We ran MACE-MPA-0+D3(BJ) (machine-learned potential) on Fe substituting for Mo (site 1 of 2) in W2Mo2S3Se5 (space group P3m1) (1 in 6) and found that its ΔE$_{sub}$ is 2.04 eV.

When Bi$_{Ta}$ (next to 6 Te) in TaSeTe (space group P$\bar{6}$m2) (site fraction 1/8) is calculated with rev-vdW-DF2, the ΔE$_{sub}$ is 2.13 eV.

When Te$_{Se}$ (site 2 of 3) in W$_2$SSe$_3$ (space group P3m1) (site fraction 1/12) is calculated with r²SCAN+D3(BJ), the ΔE$_{sub}$ is 0.95 eV.

We ran DFT (r2SCAN) on Ga substituting for Si (site 4 of 7) in GeSi7 (space group P21/m) (1 in 28) and found that its ΔE$_{sub}$ is 0.61 eV.

When Cd substituting for Al in Sc2LaAlO6 (space group R3) (1 in 4) is calculated with DFT (PBE), the ΔE$_{sub}$ is 5.78 eV.

When I$_{Te}$ in trigonal Te (space group P3$_1$21) (site fraction 1/27) is calculated with DFT (r2SCAN) (remark: doubtful: it includes the strain energy of another functional's geometry), the ΔE$_{sub}$ is 0.38 eV.

When C$_{N}$ in Ga$_4$PN$_3$ (space group P$\bar{4}$3m) (site fraction 1/12) is calculated with r²SCAN+SOC (remark: doubtful: it includes the strain energy of another functional's geometry), the ΔE$_{sub}$ is 2.73 eV.

When Hf$_{Ac}$ in AcN (space group P6$_3$mc) (site fraction 1/18) is calculated with DFT (r2SCAN), the ΔE$_{sub}$ is -1.12 eV.

We ran MACE-MPA-0 (machine-learned potential) on Cs$_{Ba}$ in bcc Ba (site fraction 1/32) and found that its ΔE$_{sub}$ is 0.62 eV.

When In$_{Zn}$ (next to 1 S and 3 Te) in Mg$_2$Zn$_4$S$_3$Te$_3$ (space group Cm) (site fraction 1/12) is calculated with PET-MAD-S 1.6 (machine-learned potential), the ΔE$_{sub}$ is 0.93 eV.

When vanadium replacing Mn in RbMnSb (space group P4/nmm) ((001) biaxial strain ε$_∥$ = -1.5% (ordered-cell indexing), 1 of 8 sublattice sites) is calculated with BLYP (remark: doubtful: it includes the strain energy of another functional's geometry), the ΔE$_{sub}$ is 0.64 eV.

We ran SevenNet-0 (machine-learned potential) on Pb substituting for Ga (site 2 of 2) in Ga3Al2N5 (space group I-4m2) (1 in 15) and found that its ΔE$_{sub}$ is 3.77 eV.